We ran r²SCAN on BaAg(SeO3)2 in C2/c and found that its modulus of rigidity (G) is 14.5 GPa, its modulus of elasticity is 38.7 GPa, its Poisson's ratio σ is 0.33, its theoretical density is 4.68 g/cm³, its bulk modulus (K) is 27.8 GPa and its A^U is 3.5. When triclinic La3Te4O10Cl5 in P-1, #2 is calculated with r²SCAN, the calculated direct band gap is 3.38 eV and the calculated energy gap including spin-orbit interaction is 3.25 eV. When orthorhombic MnAgRb2S4 in Fddd, #70 is calculated with r2SCAN+rVV10, the Mn local moment is 2.06 μB and the S local moment is -0.04 μB. When monoclinic HfTm2Cs2Te6 in C2/m, #12 is calculated with r2SCAN+rVV10 shifted to the HSE06 gap (remark: 4f levels left out), the calculated E_onset − Eg is 0.69 eV, the photon energy at which the direct absorption coefficient reaches 10 μm⁻¹ is 2.32 eV, the linear absorption coefficient (direct transitions, 589 nm) is 0.92 per μm and the ideal solar conversion efficiency of a 0.5 micron thick PV cell without phonon-assisted absorption is 13.1 %. We ran r2SCAN shifted to the HSE06 gap on orthorhombic CuSm2NaS4 in Cmcm, #63 and found that its index of refraction along a at a wavelength of 589 nm is 2.60, its refractive index along the b axis at 589 nm is 2.57 and its refractive index along the c axis at 589 nm is 2.71. We ran r²SCAN on TiNbAlC in P-6m2 and found that its worst-axis resistivity scaling figure of merit ρ0 × λ is 25.6 ×10⁻¹⁶ Ω m². We ran r²SCAN on orthorhombic IrRh5Fe6 in Immm, #71 and found that its PDOS(EF) of iron 3d orbitals per eV per atom of Fe is 1.28, its PDOS(EF) of rhodium 4d orbitals per eV per atom of Rh is 0.29 and its PDOS(EF) of iridium 5d orbitals per eV per atom of Ir is 0.18. When orthorhombic BiIn5Mg6 in Immm, #71 is calculated with r²SCAN, the real dielectric function ε1(633 nm) is -24 and the imaginary permittivity ε″ at 633 nm is 21. When Cs2HgTe in Fm-3m is calculated with r2SCAN shifted to the HSE06 gap with spin–orbit coupling, the RI (long-wavelength limit) is 2.43, the ion-clamped dielectric constant is 5.91, the real part of the complex refractive index at 589 nm is 3.09, the photon energy at which the direct absorption coefficient reaches 1 μm⁻¹ is 2.33 eV, the calculated E_onset − Eg is 0.14 eV and the photon energy at which the direct absorption coefficient reaches 10 μm⁻¹ is 2.36 eV. When rhombohedral PdCs3S2 in R-3c, #167 is calculated with r2SCAN+rVV10, the spontaneous magnetization is 0.050 T. We ran r2SCAN+rVV10 on Nb2CSeS in P3m1 and found that its shortest Nb–C distance is 2.23 Å, its shortest Nb–S distance is 2.49 Å and its shortest Nb–Se distance is 2.62 Å. When alpha-GaO(OH) in Pnma is calculated with r²SCAN, the modulus of rigidity (G) is 82.7 GPa, the modulus of elasticity is 207 GPa, the Poisson's ratio σ is 0.25, the theoretical density is 5.20 g/cm³, the bulk modulus (K) is 137 GPa and the A^U is 0.23. Experimentally, it has a density of 5.23 g/cm³ (orthorhombic, 298 K). We ran r²SCAN on tetragonal ordered Mn3Ge0.5Si0.5 in P4/mmm, #123 and found that its mean imaginary dielectric constant ε₂ due to interband transitions at wavelengths of 800 to 2500 nm is 46. We ran r2SCAN+rVV10 on monoclinic HfCl2F2 in P2/c, #13 and found that its atomization energy per atom with SOC is 5.18 eV per atom. When trigonal AlPbAtO6 in P312, #149 is calculated with r²SCAN, the energy above hull (E_hull) is 132 meV per atom, the theoretical density is 7.05 g/cm³ and the formation energy E_f calculated with spin–orbit coupling (SOC) is -1.145 eV per atom. We ran r2SCAN+rVV10 on monoclinic TbSm2K3Te6 in C2/m, #12 and found that its shortest Tb–Te distance is 3.11 Å, its shortest Sm–Te distance is 3.14 Å and its shortest K–Te distance is 3.47 Å. When cubic Fe4MoNb in F-43m, #216 is calculated with r²SCAN, the Nb local moment is -0.24 μB, the Mo local moment is 0.40 μB and the Fe local moment is 2.57 μB. We ran r²SCAN on monoclinic Mn2Sc2Ge2C in C2/m, #12 and found that its net magnetic moment μ is 0.00 μB/atom. When Cs2RaI4 in C2/m is calculated with r2SCAN+rVV10, the Cs 5p PDOS per atom integrated over occupied states is 6.0, the VBM-referenced center of mass of the occupied Cs 5p partial DOS is -7.42 eV, the I 5p PDOS per atom integrated over occupied states is 5.8 and the VBM-referenced center of mass of the occupied I 5p partial DOS is -0.94 eV. We ran r²SCAN on tetragonal ZnTi4Si7 in I-4m2, #119 and found that its imaginary dielectric function ε2 (interband only) at 0.5 eV is 55, its imaginary dielectric function ε2 (interband only) at 0.75 eV is 28, its imaginary dielectric function ε2 (interband only) at 1 eV is 25, its imaginary dielectric function ε2 (interband only) at 1.25 eV is 31, its imaginary dielectric function ε2 (interband only) at 1.5 eV is 24 and its imaginary dielectric function ε2 (interband only) at 2 eV is 24. When monoclinic InCs3S3 in C2/m, #12 is calculated with HSE, the calculated direct band gap is 3.49 eV and the calculated energy gap including spin-orbit interaction is 3.49 eV. We ran r2SCAN+U on monoclinic V2Nb2MgO8 in C2, #5 and found that its average partial charge on magnesium by Bader partitioning is 1.76 e, its average partial charge on niobium by Bader partitioning is 2.77 e, its average partial charge on vanadium by Bader partitioning is 1.57 e and its average partial charge on oxygen by Bader partitioning is -1.31 e. When monoclinic NpHBr5 in C2/c, #15 is calculated with r2SCAN+rVV10, the in-plane effective electron mass m*e,∥ is 6.5 mₑ, the density of states effective mass for electrons is 10 mₑ, the effective density of states for electrons at room temperature is 8.3e+20 per cm³, the energy distance to the next-lowest conduction band with the same spin orientation is 0.00 eV, the absolute energy difference between the majority- and minority-spin conduction band edges is 0.73 eV and the effective mass of a hole (m*h) is 3.2 mₑ. We ran r2SCAN+rVV10 on cubic Mg2La6ON in Fm-3m, #225 and found that its imaginary dielectric function ε2 (interband only) at 0.5 eV is 28, its imaginary dielectric function ε2 (interband only) at 0.75 eV is 23, its imaginary dielectric function ε2 (interband only) at 1 eV is 17, its imaginary dielectric function ε2 (interband only) at 1.25 eV is 19, its imaginary dielectric function ε2 (interband only) at 1.5 eV is 21 and its imaginary dielectric function ε2 (interband only) at 2 eV is 18.